Computed values

At the PBEsol level, corundum-type In2O3 [R-3c] (biaxial ε∥ = -1.6%, (0001) plane) shows a strain perpendicular to the (0001) plane of 1.776 %.
At the PBE+D3(BJ) level, WMoS2Se2 [P3m1] (-2% biaxial strain in the (0001) plane) shows a strain perpendicular to the (0001) plane of 0.734 %.
At the PBEsol level, Zr5Al2C3 [R-3m] (-1.5% biaxial strain in the (0001) plane) shows a strain perpendicular to the (0001) plane of 0.888 %.
At the PBE level, ordered Ge1.5Si1.5N4 [R-3m] (biaxial ε∥ = +1%, (0001) plane) shows a strain perpendicular to the (0001) plane of -0.257 %.
At the PBEsol level, AlBNP [P3m1] (biaxial ε∥ = -1%, (0001) plane) shows a strain perpendicular to the (0001) plane of 0.304 %.
According to PBE+D3(BJ), TiSnS4 [P-3m1] (biaxial ε∥ = +1.6%, (0001) plane) has a strain perpendicular to the (0001) plane of -1.061 %.
According to LDA, HfTiTaN3 [P-3m1] (-0.75% biaxial strain in the (0001) plane) has a strain perpendicular to the (0001) plane of 0.689 %.
According to rev-vdW-DF2, ZnPb2SnO5 [P3m1] (biaxial ε∥ = +0.8%, (0001) plane) has a strain perpendicular to the (0001) plane of -0.934 %.
According to r2SCAN, SnSi5Ge6 [P3m1] (biaxial ε∥ = -3%, (0001) plane) has a strain perpendicular to the (0001) plane of 1.096 %.
At the PBEsol level, AlBN2 [P3m1] (biaxial ε∥ = -1.2%, (0001) plane) shows a strain perpendicular to the (0001) plane of 0.423 %.
According to PBEsol, TiMn2 [P63/mmc] (-2% biaxial strain in the (0001) plane) has a strain perpendicular to the (0001) plane of 2.038 %.
At the PBE+D3(BJ) level, 1T-TiSe2 (biaxial ε∥ = -0.5%, (0001) plane) shows a strain perpendicular to the (0001) plane of 0.279 %.
According to PBEsol, MgZn5S4Te2 [P3m1] (biaxial ε∥ = +3%, (0001) plane) has a strain perpendicular to the (0001) plane of -1.749 %.
At the rev-vdW-DF2 level, AlTiGeN [P-6m2] (-2% biaxial strain in the (0001) plane) shows a strain perpendicular to the (0001) plane of 0.796 %.
According to PBE, TiAl3C3 [P6_3/mmc] (biaxial ε∥ = +2%, (0001) plane) has a strain perpendicular to the (0001) plane of -1.111 %.
At the PBEsol level, ordered AlP0.5As0.5 [R3m] (biaxial ε∥ = +1.2%, (0001) plane) shows a strain perpendicular to the (0001) plane of -0.646 %.